Simulation summary

BeSO4 [Cc] by r2SCAN => clamped-ion permittivity ε_∞ computed with the r2SCAN functional 2.26
Ag₂ZrCl₆ [P3̄1c, no. 163] by r2SCAN => clamped-ion permittivity ε_∞ computed with the r2SCAN functional 4.04
CsHP2O6 [C2] by r2SCAN => clamped-ion permittivity ε_∞ computed with the r2SCAN functional 2.31
KScSe₂ [R3̄m, no. 166] by r2SCAN => clamped-ion permittivity ε_∞ computed with the r2SCAN functional 5.82